- Au3As (Pm-3m): PBE density of states within about 0.2 eV of the Fermi level 0.346 states/eV per atom